Al4V2O9 [P-3c1] was studied in HSE06, where its magnetization M equals 0.00 μB/atom.
trigonal F₆Na₂Rh [P3̄1m, No. 162] was studied in r2SCAN, where its magnetization M equals 0.00 μB/atom.